First-principles data

| formula | symmetry | functional | hole mass (harmonic mean over directions) [m_e] |
|---|---|---|---|
| Sn4TeS7 | #156 | r²SCAN+rVV10 | 0.514 |